The (010) facet of lanthanum yttrium scandium oxide (La2YScO6) (space group P2_1/c) (11.8 Å film) was studied in SevenNet-0 (machine-learned potential), where its surface energy equals 0.91 J/m².
The (101) surface of Rh4NiIn5 (space group P4/mmm) (9.2 Å film) was studied in MACE-MPA-0 (machine-learned potential), where its surface energy equals 1.59 J/m².
The (10-10) surface of Ca2Ag (space group P-62m) (7.1 Å film) was studied in DFT-r2SCAN, where its surface energy equals 0.57 J/m².
Within DFT-PBEsol, intermetallic MgLaPd2Al (100) (space group P4/nmm) (8.5 Å film) is found to have a surface energy of 1.14 J/m².